Q: What does HSE06 give for Ni_W+V_S defect complex in free-standing 2H-WS$_2$ single layer?
A: The lowest-energy charge state for a mid-gap Fermi level is 0.00 e, the maximum stable defect charge q$_{max}$ is 1 e and the most negative stable charge state is -1 e.